Calculated properties

MEAM (force field) run on Fe2CoMn (R-3m) finished: bulk modulus K = 176 GPa
GGA-PBE run on AlZn2Mg6N (P4/mmm, tetragonal) finished: minimum optical phonon frequency ω_min at the Γ point (imaginary modes negative) = -156.8 cm^-1
GGA-PBE run on Cr3In2 (R-3m) finished: theoretical density = 7.804 g/cm^3, average nearest-neighbor distance = 2.475 Å, a = 5.445 Å, c = 19.17 Å, mean distance between the chromium site and the 11 closest atoms = 2.708 Å
PET-OMAD-S (machine-learned potential) run on LaYGa2Se6 (R32), at 15 GPa (remark: doubtful: it relaxed to a cell whose proportions differ from the given one's by over 8%) finished: mean atomic volume = 19 Å³ per atom
r²SCAN run on Mg2PH (P-6m2), at 6 GPa finished: a = 4.133 Å, c = 4.732 Å, theoretical density = 1.912 g/cm^3, average nearest-neighbor distance = 2.366 Å, mean distance between the magnesium site and the 5 closest atoms = 2.378 Å
PW91 run on Al2GaInP4 (P3m1, trigonal), (0001)-plane biaxial strain: +3% finished: energy relative to the unstrained structure = 19.70 meV atom⁻¹, half-trace of the in-plane stress tensor (compression negative) = 4.537 GPa
RPBE run on SnBi2PbO6 (R3, rhombohedral) (remark: doubtful: the k-points may have missed a band edge, or a crossing of bands) finished: conduction-band effective mass = 0.84 mₑ
HSE06@PBE run on SnHfO4 (R-3m, rhombohedral), under 2.5 GPa finished: computed smallest direct gap = 4.560 eV